Simulation summary

| formula | space group | functional | shear modulus [GPa] | Young's modulus [GPa] | Poisson ratio | density [g/cm³] | hydrostatic bulk modulus [GPa] | universal anisotropy index |
|---|---|---|---|---|---|---|---|---|
| CaIrInSn | Amm2 | r²SCAN | 39.4 | 102 | 0.29 | 8.66 | 79.8 | 0.76 |
| Zr3BiN | Cmcm, no. 63 | r²SCAN | 53.6 | 141 | 0.32 | 8.69 | 124 | 1.4 |
| KCaAsO4 | Cmcm | r²SCAN | 39.2 | 99.6 | 0.27 | 3.45 | 71.5 | 0.36 |
| Pd5Au4Al4 | I4/m | r²SCAN | 34.4 | 96.2 | 0.40 | 11.9 | 159 | 0.34 |
| Rb2HgF5 | C2/c | r²SCAN | 8.2 | 22.4 | 0.38 | 4.74 | 29.8 | 1.8 |
| TlNdS2 | R-3m, no. 166 | r²SCAN+rVV10 | 27.0 | 68.3 | 0.27 | 6.20 | 48.9 | 0.70 |
| Au2O(TeO3)2 | Pba2, no. 32 | r²SCAN+rVV10 | 20.1 | 52.3 | 0.30 | 7.80 | 35.5 | 3.9 |
| InGa7O12 | P-1 | r²SCAN | 74.8 | 196 | 0.31 | 6.04 | 172 | 0.74 |
| Y4O4S3 | Amm2 | r²SCAN | 49.5 | 128 | 0.29 | 4.61 | 101 | 1.0 |
| Mg2HgCdS4 | I-42m, no. 121 | r²SCAN | 18.2 | 49.4 | 0.36 | 4.22 | 59.3 | 1.3 |
| Sc4NiIrCu2 | R-3m, no. 166 | r²SCAN | 49.1 | 129 | 0.32 | 7.01 | 118 | 0.08 |
| Sr2SnSe3F2 | Pnma, no. 62 | r²SCAN | 25.5 | 64.7 | 0.27 | 5.14 | 46.3 | 0.21 |